DFT results

We ran PBEsol on r2SCAN+rVV10 geometries on an orthorhombic (Pca2_1) Hf0.5Zr0.5O2(001) ferroelectric capacitor with W(110) electrodes at zero bias (8 cation planes thick, ordered alloy, bcc W strained to fit the film, abrupt single-domain model, polarization counted from cubic fluorite, with 1 O added for each outermost cation at its top interface, polarized away from the top interface) (remark: not checked against measurements) and found that its out-of-plane electric field in the film (negative if it opposes the polarization) is -1.0 MV/cm.